DFT results

1. YB2C2 (space group P4/mbm), (101) surface, 5.8 Å film: PBEsol vacuum work function 3.51 eV
2. CuAg (space group P3m1, no. 156), (11-20) surface plane, 4.1 Å thick film: PBEsol (remark: doubtful) vacuum work function 4.43 eV
3. Sb2Te3, Br_{Te} center (6-fold site) in a sheet, doped with 4.76% bromine: PW91 vacuum work function 3.87 eV
4. Ag2F (space group P-3m1, no. 164), (11-20) surface plane, 5.8 Å thick film: LDA vacuum work function 5.01 eV
5. RuAs (space group Pnma, no. 62), (0 0 1) surface plane, 9.5 Å thick film: r²SCAN vacuum work function 5.02 eV
6. ReSTe (space group F-43m, no. 216), (0 0 1) surface plane, 10.2 Å thick film: RPBE vacuum work function 4.51 eV
7. Mo2WSi6 (space group C222, no. 21), (0 0 1) surface plane, 19.7 Å thick film: PBEsol vacuum work function 4.22 eV
8. WTa (space group Cmme, no. 67), (0 1 0) surface plane, 4.6 Å thick film: PBEsol vacuum work function 4.74 eV
9. Nb2AsP (space group Imm2, no. 44), (0 1 0) surface plane, 5.1 Å thick film: PBEsol vacuum work function 4.42 eV
10. HgNa, film, in (001) orientation,, with a thickness of about 8 Å: PBE vacuum work function 2.96 eV
11. BaAl4 (space group I4/mmm), (100) surface, 9.0 Å film: PBEsol vacuum work function 3.52 eV
12. ScGe (space group Cmcm, no. 63), (0 0 1) surface plane, 11.2 Å thick film: LDA vacuum work function 3.66 eV
13. orthorhombic WP2, (0 1 0) surface plane, 22.4 Å thick film: LDA vacuum work function 5.13 eV
14. NiPdSi2 (space group Pmn21, no. 31), (0 1 0) surface plane, 10.7 Å thick film: r²SCAN vacuum work function 4.77 eV
15. NiPdCoMn (space group Pmm2, no. 25), (1 1 0) surface plane, 4.2 Å thick film: PBEsol vacuum work function 4.89 eV
16. NbTaS2Se2 (space group C2/m, no. 12), ultrathin sheet, layer count 2: LDA vacuum work function 5.28 eV
17. TaZrCN (space group R3m, no. 160), (11-20) surface plane, 9.6 Å thick film: PBEsol vacuum work function 3.39 eV
18. RuIr (space group P4/mmm), (110) surface, 5.7 Å film: PBE vacuum work function 4.78 eV
19. Al2Cu3, film, in (001) orientation,, roughly 8 Å in thickness, a {210} face of the cubic parent, outermost aluminum substituted with zinc: PBE vacuum work function 4.19 eV
20. NbTa2Ge3Si3 (space group C2, no. 5), (0 0 1) surface plane, 13.4 Å thick film: LDA vacuum work function 4.58 eV
21. ZrCs2PAs (space group Immm, no. 71), (1 0 0) surface plane, 5.2 Å thick film: PBE vacuum work function 2.80 eV
22. Nb, film, in (111) orientation,, with a thickness of about 8 Å: PBE vacuum work function 3.78 eV
23. ThTl3, (111) film, about 11 Å thick, with Lu for the outermost Th: r2SCAN+SOC (remark: doubtful) vacuum work function 4.04 eV
24. Sn4CuAu3 (space group C2/m, no. 12), (1 0 0) surface plane, 16.1 Å thick film: PBEsol vacuum work function 4.60 eV